DFT results

Crystal	Symmetry	Case	Functional	Remark	Result
rhombohedral nickel subsulfide	#155	(0001) surface, slab thickness = 7.0 Å	r2SCAN+rVV10	-	DOS near E_F (about ±0.2 eV) 0.981 states/eV per atom
Bi2InSbTe6	Pm	-	r2SCAN+D3(BJ)	-	formation energy -0.26 eV/atom
tetragonal VNbO4	#119	-	GGA-PBEsol	-	volume per atom 12.0 Å³ per atom
monoclinic ordered Ge2.5Si0.5N4	#6	-	HSE	-	theoretical largest gap near E_F 4.099 eV; theoretical ε(lowest unoccupied) − ε(highest occupied) 4.099 eV
tetragonal CaPbMo2O8	#82	substitutional vanadium impurity at the Mo site (site 1 of 2), 1-in-4 replacement	GGA-PBEsol	-	substitutional energy 0.50 eV
antimony trisulfide	-	2D form	r²SCAN	doubtful: it includes the strain energy of another functional's geometry	formation energy -0.26 eV/atom
orthorhombic Na2LiGaAs2	#64	(110) surface, slab thickness = 13.9 Å	PBE0@PBE	-	theoretical direct gap E_g,dir 1.988 eV
hexagonal CuBi	#194	-	GGA-PBEsol	doubtful: the average over energy may be far from the value at the Fermi level itself, and can even change the other way	DOS near E_F (about ±0.4 eV) 0.412 states/eV per atom
trigonal GaAl2Sb3	#156	(11-20) surface, slab thickness = 6.5 Å	GGA-PBE	doubtful	WF 4.63 eV
monoclinic ordered TiGe0.25Si1.75	#5	-	GGA-PBE	-	DOS near E_F (about ±0.4 eV) 0.355 states/eV per atom
trigonal Pb3Ge2Si	#156	neutral Ge-on-Pb antisite defect (GePb) (next to 1 Ge and 3 Si), 24-atom supercell, referenced to the pure elements	r²SCAN	doubtful: it includes the strain energy of another functional's geometry	defect formation enthalpy ΔH_f -0.05 eV
ordered In0.5Al0.5N	-	(010)-oriented film, approximately 12 Å thick, indexed in the unit cell of the ordered structure	GGA-PBEsol	-	lattice constant a 3.297 Å; b 5.377 Å; mean nearest-neighbour distance 1.940 Å; thickness between the outermost atoms 9.341 Å
trigonal In5AlN6	#156	-	r2SCANh+D4	-	theoretical largest gap near E_F 0.964 eV; theoretical ε(lowest unoccupied) − ε(highest occupied) 0.964 eV
rhombohedral ordered Cd0.5Zn0.5Te	#160	(11-20) surface, slab thickness = 9.0 Å	GGA-PBE	-	specific surface energy 0.19 J/m^2
orthorhombic ZrGeSi	#22	-	GGA-PBE	doubtful: it includes the strain energy of another functional's geometry	formation energy -0.53 eV/atom
rhombohedral Mg2TiGeO6	#146	-	HSE	doubtful: it includes the strain energy of another functional's geometry	E_mix (ref. MgGeO3 and MgTiO3, both R32) 4.716 meV atom⁻¹